Computed values

SiH2(NEt2)2 adsorbed on bare Co(0001), adsorbed without dissociation, 0.68/nm² | r2SCAN+rVV10 (remark: this method missed its lab check; at best metastable, as a reacted form is lower in r2SCAN+rVV10) | adsorption energy E_ads (negative = exothermic) -3.05 eV
bond cleavage in Ta(NH₃)I₃* yielding Ta(NH₃)I₂* + I* on ε-TaN(101̄1) terminated by N atoms | rev-vdW-DF2 (remark: the saddle has no imaginary mode on a rigid slab) | d(Ta–I) at the transition state for the bond being cleaved 3.68 Å | q_ads(TS), net Bader charge -0.26 e | zero-point energy contribution to the forward activation barrier -0.01 eV
calcium fluoride (space group Fm3̄m), Hᵢ center | HSE06 hybrid DFT (remark: the host's gap may be too narrow) | transition level (+1/-1) above E_v 6.06 eV | transition level (+1/-1) below E_c 3.38 eV
amorphous HfO2 with 6.7 OH per nm², reaction O-H* + Hf(MeCp)2Me(OMe) → O-Hf(MeCp)2Me* + MeOH (Hf(MeCp)2Me(OMe) = methoxo(methyl)bis(methylcyclopentadienyl)hafnium) at a full inhibitor layer of butanethiol (bound by BuSH + OH* → C4H9S* + H2O; 3.3 per nm²), 1.19 nm² cell | rev-vdW-DF2//r2SCAN+rVV10 (remark: not checked against measurements; a surface atom is drawn up, over an unknown barrier; one patch of a glass that a learned potential made) | energy of the adsorbed products relative to the separated reactants 0.86 eV
amorphous InGaZnO4 of low density (5.24 g/cm³), In atom (neighbours O at 2.06, 2.10, 2.18, 2.50 and 2.52 Å; H at 1.79 Å; nearest metal Zn at 3.16 Å; 1.79 Å from the defect) at interstitial H (charge -1; as H on metal; nearest metals In at 1.8 Å, In at 1.9 Å, Zn at 2.6 Å, Ga at 2.8 Å and In at 3.4 Å) | HSE06 on r2SCAN geometries (remark: such values missed their lab check, which had only other elements; a learned potential made the glass; usually not the lowest form at this charge; includes a lasting rearrangement of the glass) | ¹¹⁵In nuclear quadrupole coupling constant (C_Q) -284 MHz | electric-field-gradient (EFG) asymmetry η 0.77
amorphous 4:2:3 indium-gallium-zinc oxide, O atom (bonded to 2 In and 2 Ga; 2.86 Å from the defect) at an O vacancy holding two H (charge 0; as two H on metals; the missing O was bonded to 3 In and 1 Zn; nearest metals Zn at 2.1 Å, In at 2.2 Å, In at 2.3 Å, In at 2.5 Å and Zn at 3.1 Å) | LAK on r2SCAN geometries (remark: such values missed their lab check; a learned potential made the glass) | oxygen-17 quadrupolar coupling C_Q 1.69 MHz
the reaction MoNF3* → MoNF2* + F* on Mo/N-terminated β-Mo2N(001) | rev-vdW-DF2 | d(Mo–F) at the transition state for the bond being cleaved 3.48 Å | magnitude of the TS imaginary frequency with the slab atoms held fixed 114 cm-1 | q_ads(TS), net Bader charge -1.70 e | zero-point energy contribution to the forward activation barrier -0.02 eV
polar dissociation of an isolated C₆F₁₂O molecule by electron impact to isomerized CF₃CF₂C(O)C(CF₃)₂⁺ and F⁻, parent molecule: perfluoro(2-methyl-3-pentanone) | B2GP-PLYP-D3(BJ)//ωB97X-D3(BJ) (remark: not checked against measurements) | thermodynamic threshold (T = 0 K) 9.03 eV
clean (110) surface of tungsten, reaction Zr(NMe2)4 → Zr(NMe2)3* + NMe2* (Zr(NMe2)4 = tetrakis(dimethylamido)zirconium) at a full inhibitor layer of acetylacetone (enol) (bound by Hacac → C5H7O2* + ½ H2; 2.7 per nm²), A = 1.48 nm², P = 10 Pa | transition-state theory on rev-vdW-DF2//r2SCAN+rVV10 (remark: not checked against measurements; from a constrained structure, not a true saddle; the inhibitors move aside, over an unknown barrier; with estimated vibrations) | log10[k(250 °C)/s⁻¹] for the adsorbed precursor state reacting -14.3
hexagonal GaN (layered, sheets fixed flat) with an average Sc cation-site occupancy of 50% and the dopants in successively filled adjacent layers perpendicular to c, supercell of Ga₂₄Sc₂₄N₄₈, σ_ij = 0 for all components | r2SCAN meta-GGA (remark: not checked against measurements) | energy above the wurtzite phase 96.9 meV per formula unit
O interstitial in an amorphous In-Zn mixed oxide (In:Zn = 1:3 by moles of metal), at a site where it relaxes in charge state 0 to a peroxide ion, with O–Zn bonds of 1.98, 2.04 and 2.42 Å on one O and 1.98 and 2.04 Å on the other | r2SCAN meta-GGA (remark: a learned potential made the glass; not checked against measurements, and a related check on crystals missed; the RPA puts such levels lower in energy; one site in one model) | transition level (0/-2) below E_c 0.20 eV
gas-phase dissociative ionization e⁻ + SeMeBr → SeBr + CH3⁺ + 2 e⁻ | B2GP-PLYP-D3(BJ)//ωB97X-D3(BJ) (remark: not checked against measurements) | thermodynamic threshold (T = 0 K) 12.26 eV
gaseous Hf(O)H, name: hydridooxohafnium | ωB97X-D3(BJ) | mode 1 harmonic frequency (3 modes sorted low to high) 519 cm-1 | mode 2 harmonic frequency (3 modes sorted low to high) 976 cm-1 | mode 3 harmonic frequency (3 modes sorted low to high) 1685 cm-1
Pca21-phase HfO₂ doped with 6.25% Y and 3.12% Ti (cation-site basis) and containing 1.56% compensating O vacancies (O-site basis), stress-free boundary conditions, one quasirandom Hf₂₉Y₂TiO₆₃ simulation cell, whole-cell polarization switching that swaps polar and spacer layers | HSE06 on r2SCAN+rVV10 geometries (remark: not checked against measurements; may be too low, as this method's own top may lie elsewhere; another path to the same state is lower) | barrier height for polarization switching 45.5 meV per formula unit
zinc blende gallium arsenide (space group F4̄3m), Tiᵢ center, in the most stable geometry along its diffusion pathway | DFT (PBEsol) (remark: the same calculation in r2SCAN missed its lab check) | relaxation volume (charge state +1, electron reservoir at the VBM) 11.8 Å^3 | Ω_rel for q = +1 with E_F at the conduction-band minimum 29.0 Å^3
amorphous In-Ga-Zn oxide (In:Ga:Zn = 1:2:1), Ga atom (with a share of the trapped electrons; neighbours O at 1.84, 1.91 and 1.97 Å; nearest metal In at 2.55 Å; 2.6 Å from the defect) at an O vacancy holding one H (charge -1; as H on metal; the missing O was bonded to 1 In, 1 Ga and 1 Zn; nearest metals In at 2.0 Å, Zn at 2.1 Å, Ga at 2.6 Å, Ga at 3.2 Å and Zn at 3.5 Å) | HSE06 ΔSCF on r2SCAN geometries (remark: not checked against measurements; a learned potential made the glass; metals trap two of the electrons, and in HSE06 such forms are almost never as stable as charge +1; includes a lasting rearrangement of the glass; without the cell's charged background, about 0.2 eV higher per unit of positive charge) | Ga 2p core-level shift (CLS) from the mean Ga binding energy in the pristine film -0.49 eV
SiF₂ on Mo(110) | detailed balance with unit sticking on optB88-vdW//rev-vdW-DF2 (remark: the same calculation in rev-vdW-DF2 missed its lab check on binding energies) | log10 k_des (s⁻¹) at 200 °C -7.7 | log10 k_des (s⁻¹) at 300 °C -3.5 | log10 k_des (s⁻¹) at 400 °C -0.6
Cu_4/α-Al₂O₃(0001) (clean surface), without surface reaction | DFT (PBEsol) (remark: the same calculation in r2SCAN+rVV10 missed its lab check; the flat form isn't level) | energy of the heaped or upright form less the flat-lying form 0.58 eV
isolated neutral Ti–Ge diatomic system, head-on impact, CM-frame energies, lowest electronic state obtained | scalar-relativistic LDA (remark: not checked against measurements) | minimum approach distance at an energy of 1000 eV 0.529 Å | minimum approach distance at an energy of 3000 eV 0.3683 Å
bare Cu(111), reaction [CH3O3S]* + Ru(tmm)(CO)3 → [CH3O3S]Ru(tmm)(CO)2* + CO (Ru(tmm)(CO)3 = tricarbonyl(trimethylenemethane)ruthenium) at a full inhibitor layer of methanesulfonic acid (bound by MeSO3H → CH3SO3* + ½ H2; 5.4 per nm²), 1.48 nm² cell, gas at 10 Pa | transition-state theory on r2SCAN+rVV10 (remark: not checked against measurements; the reference layer relaxed to a lower form; with estimated vibrations) | Arrhenius activation energy of the gaseous product's desorption step, 250 °C 0.23 eV | log10 of the prefactor of desorption of the gaseous product in s⁻¹ at 250 °C 14.0 | log10 of the first-order rate constant for desorption of the gaseous product in s⁻¹ at 250 °C 11.8
electron-attachment-induced cleavage of vapor-phase CoOF₂ into neutral CoOF and the atomic fluorine anion | CCSD(T)//ωB97X-D3(BJ) (remark: not checked against measurements; some of this molecule's thresholds have a large triples correction) | thermodynamic threshold (T = 0 K) -0.51 eV
surface step SiH₃F(ads) → SiH₂F(ads) + H(ads) on CsCl-structured RuSi(110) with mixed Ru/Si termination | rev-vdW-DF2 (remark: not checked against measurements) | energy change of the surface reaction, each species adsorbed on its own 0.03 eV
3-layer stack of BN in Ab Bc Cb stacking, stacking written from the bottom layer up, anion sites capitalized | optB86b-vdW (remark: not checked against measurements) | VB edge position relative to E_vac on the upper side -5.864 eV | E_CBM w.r.t. the vacuum above the top surface -1.655 eV
dititanium nitride (space group P4₂/mnm), vacancy-assisted Sn migration, on the Ti sublattice, in a pair with one Ti vacancy | r2SCAN meta-GGA | magnetic moment of Sn at the transition state 0.0 Bohr magnetons | saddle-point relaxation volume 4.9 Å^3 | minimum Sn-Ti distance at the transition state 2.63 Å | minimum Sn-N distance at the transition state 2.66 Å